| Compound | Case | Method | Result |
|---|---|---|---|
| Al,V-codoped polar orthorhombic Hf0.5Zr0.5O2 (Pca2₁) with 9.38% Al and 9.38% V on the cation sites | fully relaxed Hf13Zr13Al3V3O64 supercell, one special quasi-random structure | r²SCAN+rVV10 | Z*(Al), mean 3.38 e; Z*(Hf), mean 5.32 e; Z*(Zr), mean 5.36 e; Z*(V), mean 5.50 e; Z*(O), mean -2.58 e |
| wurtzite-phase AlN in which arsenic occupies 2.08% of the anion positions | σ = 0, Al48N47As supercell | r²SCAN+rVV10 | mean in-plane Born effective charge of Al (plane normal to c) 2.54 e; mean Born dynamical charge of Al along [0001] or [001] (c axis) 2.70 e; mean in-plane Born effective charge of N (plane normal to c) -2.56 e; mean Born dynamical charge of N along [0001] or [001] (c axis) -2.72 e; mean in-plane Born effective charge of As (plane normal to c) -1.50 e; mean Born dynamical charge of As along [0001] or [001] (c axis) -1.84 e |